[PBE0-1/3] SnSiO4 (space group Cmmm): theoretical band gap = 5.75 eV
[PBEsol] Cu3Au-type Ni3Pt: heat of formation = -0.07 eV atom⁻¹
[PBEsol] BaCaPt4Bi2Sb2 (space group Pm), 1 + 1 superlattice: V/N = 24.0 Å³ per atom
[r2SCAN] cubic Nb6GeSb (space group Pm-3, cubic), superlattice, 1/1 stacking: crystal density = 8.787 g/cm^3, mean distance to the closest neighbouring atom = 2.658 angstrom, lattice parameter a = 5.218 angstrom, average distance from Ge to its 12 nearest neighbors = 2.909 angstrom, average distance from Sb to its 12 nearest neighbors = 2.926 angstrom
[EAM (force field)] tetragonal Co6TiTa (space group P4/nmm, tetragonal), superlattice, 2/2 stacking: VRH shear modulus G = 66.27 GPa, polycrystalline Young's modulus (Hill) = 177.7 GPa, Poisson's ratio from the Hill-averaged bulk and shear moduli = 0.341, isotropic aggregate VP = 5.320 km/s, S-wave velocity of the polycrystalline material = 2.616 km/s, Debye temperature from elastic wave velocities = 377.0 K
[HSE12] cubic GaCuAgSc (space group F-43m, cubic): highest phonon frequency at q = 0 for the cell used in the calculation = 236.9 cm-1, Poisson's ratio from the Hill-averaged bulk and shear moduli = 0.366
[LDA] triclinic In2H2SeS (space group P-1, triclinic), superlattice, 2/2 stacking (remark: doubtful: it relaxed to a cell whose proportions differ from the given one's by over 8%): V/N = 21.3 Å³ per atom
[OFR2] orthorhombic Zn2AuCdY4 (space group Pmm2, orthorhombic), superlattice, 1/1 stacking: DOS within ~0.4 eV of EF = 0.777 states/eV per atom